Calculated properties

Formula	Space group	Method	Result
ZnBeSe2	#115	r²SCAN	energy separation between the two highest valence bands 0.00 eV
ScRuAl2	#11	r²SCAN	bare plasma frequency ωpl 3.52 eV; rms Fermi velocity ⟨v_F²⟩^(1/2) 4.36 ×10⁵ m/s; electrical resistivity times electron MFP 18.3 ×10⁻¹⁶ Ω m²; ħω_p,min 3.11 eV; ωp,max 4.03 eV; product of bulk resistivity and mean free path (ρ0λ) along the optimal axis 13.1 ×10⁻¹⁶ Ω m²
Tl3PuF7	Cm	r²SCAN	E_hull 10 meV per atom; cohesive energy 4.25 eV atom⁻¹; calculated density 7.40 g/cm3; formation enthalpy with spin-orbit coupling -2.791 eV atom⁻¹
Hf3RuAl3Ge2	#189	r²SCAN	position of the reflectivity dip 490 nm; reflectance at the local minimum of the reflection spectrum 45 %
MgRuF6	#148	r²SCAN	elastic modulus c15 1.3 GPa
Y3Zn8Ga3	#71	r²SCAN	Zn–Zn nearest-neighbor distance 2.48 Å; first-neighbor distance r(Zn–Ga) 2.51 Å; first-neighbor distance r(Y–Zn) 3.05 Å
EuMg5As4	P-3m1	r²SCAN	magnetisation μ0M 0.36 T; degree of spin polarisation at the Fermi energy 100 %
Rb3Ac2PuSe6	#12	r²SCAN+rVV10	EFG Vzz (Ac) 12.3 ×10²¹ V/m²; asymmetry parameter of the electric field gradient at Ac 0.00
Nb12PdAl3	#47	r²SCAN	calculated electronic band gap 0.00 eV
CuIBr	#14	r²SCAN+U+rVV10	450 nm reflectance 28 %; 550 nm reflectance 32 %; 633 nm reflectance 33 %; 650 nm reflectance 33 %
C16H12FIO2S	#2	r²SCAN+rVV10	⟨V_Bader⟩(C) 10.5 Å3; ⟨V_Bader⟩(H) 6.5 Å3; ⟨V_Bader⟩(O) 15.7 Å3; ⟨V_Bader⟩(S) 16.0 Å3; ⟨V_Bader⟩(I) 48.4 Å3; ⟨V_Bader⟩(F) 15.7 Å3
Ti2VGaC	#123	r²SCAN	absolute value of the nuclear quadrupole coupling constant of vanadium 18.0 MHz; highest-frequency V NQR line 3.85 MHz; EFG Vzz (Ga) -0.47 ×10²¹ V/m²; asymmetry parameter of the electric field gradient at Ga 0.00; absolute value of the nuclear quadrupole coupling constant of gallium 1.95 MHz; highest-frequency Ga NQR line 0.975 MHz
WMo2Al	#131	r²SCAN	elastic modulus c11 473 GPa; elastic modulus c12 140 GPa; elastic modulus c13 124 GPa; elastic modulus c33 496 GPa; elastic modulus c44 114 GPa; elastic modulus c66 122 GPa
NbNi2	#139	r²SCAN	Ni–Ni nearest-neighbor distance 2.58 Å; first-neighbor distance r(Nb–Ni) 2.59 Å
Sr2Ca5Ag2	#64	r²SCAN	volume per atom 38.8 Å³ per atom
Ni2PdSi	Cmcm	r²SCAN	⟨q_Bader⟩(Ni) -0.16 e; ⟨q_Bader⟩(Pd) -0.37 e; ⟨q_Bader⟩(Si) 0.69 e
RbBaAsS4	#11	r²SCAN+rVV10	enthalpy of formation -1.25 eV atom⁻¹
Ni3Cu2Ge2	#166	r²SCAN	bare plasma frequency ωpl 5.53 eV; rms Fermi velocity ⟨v_F²⟩^(1/2) 5.65 ×10⁵ m/s; electrical resistivity times electron MFP 9.79 ×10⁻¹⁶ Ω m²; ħω_p,min 4.00 eV; ωp,max 6.15 eV; product of bulk resistivity and mean free path (ρ0λ) along the optimal axis 8.38 ×10⁻¹⁶ Ω m²
RbNa2AuO2	#58	r²SCAN	elastic modulus c11 59.2 GPa; elastic modulus c12 25.0 GPa; elastic modulus c13 30.5 GPa; elastic modulus c22 34.6 GPa; elastic modulus c23 30.4 GPa; elastic modulus c33 68.7 GPa
C10H16N4O7Zn	#2	r²SCAN+rVV10	conduction-band effective mass 5.80 mₑ
MgSnGeO5	#15	r²SCAN shifted to the HSE06 gap	direct optical absorption onset E_onset at 1 μm⁻¹ 4.35 eV; calculated absorption threshold measured from the band-gap energy 0.38 eV; direct optical absorption onset E_onset at 10 μm⁻¹ 5.42 eV; coefficient of direct absorption for 589 nm light 0.00 per μm; ideal solar cell efficiency η (thickness L = 0.5 μm, direct absorption) 0.0 %
Eu3Cu2Zn2P4	P-3m1	r²SCAN	europium 5d occupation number per atom 1.7; europium 4f occupation number per atom 6.8; centre of gravity of the occupied Eu 4f states with respect to the Fermi energy -0.34 eV; copper 3d occupation number per atom 9.7; centre of gravity of the occupied Cu 3d states with respect to the Fermi energy -3.56 eV; zinc 3d occupation number per atom 10
grattarolaite (Fe3O3(PO4))	#160	r²SCAN+U shifted to the HSE06 gap	RI (long-wavelength limit) 1.96; electronic contribution to the dielectric constant 3.86; index of refraction at 589 nm 2.03; optical birefringence (λ → ∞) 0.034; optical anisotropy Δn (589 nm) 0.039; constringence 18
CaCoTa2N4	#63	r²SCAN	largest on-site spin moment (sphere-integrated) 1.53 μ_B